LuScGe2 (space group Amm2, No. 38) was studied in DFT (r2SCAN), where its electronic density of states near the Fermi level (within about 0.2 eV) equals 0.436 states/eV per atom, its ⟨v_F⟩ equals 5.201 10⁵ m/s, its Drude plasma energy ħω_p averaged over directions equals 4.066 eV and its orientationally averaged ρλ figure of merit equals 16.65 10⁻¹⁶ Ω m².
HfTi5C3 (space group P31m, No. 157) was studied in DFT (PBEsol), where its electronic density of states near the Fermi level (within about 0.2 eV) equals 0.721 states/eV per atom, its modulus of rigidity (Hill average) equals 60.39 GPa, its Young's modulus (Voigt–Reuss–Hill average) equals 158.1 GPa, its elastic modulus C11 equals 338.6 GPa, its elastic modulus C12 equals 58.80 GPa and its elastic modulus C13 equals 51.41 GPa.
Within PBEsol+SOC, Fe8Al (space group I4/mmm) is found to have an electronic density of states near the Fermi level (within about 0.2 eV) of 1.064 states/eV per atom, a largest on-site spin moment of 2.313 μB and a max. abs. orbital moment on a single atom of 0.072 μB.
Within DFT-LDA, CoRh2Zn (space group Cmmm) (on the lattice of IrRh2Zn) is found to have an electronic density of states near the Fermi level (within about 0.2 eV) of 1.481 states/eV per atom, a ⟨v_F⟩ of 2.629 10⁵ m/s, a spin polarization around the Fermi energy of -23.99 % and a largest on-site spin moment of 1.271 μB.